First-principles data

PaReAl2 [P21/m, No. 11] / DFT-r2SCAN / minimum Pa–Re interatomic distance: 2.61 Å / minimum Re–Al interatomic distance: 2.66 Å
Sr3Ag2In7 [R-3m, No. 166] / DFT-r2SCAN / ρλ product along the least favorable axis: 23.3 ×10⁻¹⁶ Ω m²